{"compound": "cubic TiFeCuIn", "space_group": "F4̄3m, No. 216", "method": "PET-OMat-S (machine-learned potential)", "remark": "not the ground state", "shear modulus (Hill average) [GPa]": 46.99, "Young's modulus (Hill average) [GPa]": 124.3, "elastic constant C11 [GPa]": 148.9, "elastic constant C12 [GPa]": 100.3, "elastic constant C44 [GPa]": 72.93, "Poisson's ratio (Hill average)": 0.322}
{"compound": "tetragonal BaAuZnGe₂", "space_group": "I4mm, No. 107", "method": "HSEsol+SOC", "volume [Å³/atom]": 21.8}
{"compound": "rhombohedral Pd₄Mo", "space_group": "R3̄m, No. 166", "system": "on the lattice of Ta4Mo", "method": "SCAN+rVV10", "density of states within about 0.2 eV of the Fermi level [states/eV per atom]": 0.790}
{"compound": "tetragonal PbSi₇C₈", "space_group": "P4̄m2, No. 115", "method": "r²SCAN+rVV10", "formation energy [eV/atom]": -0.06}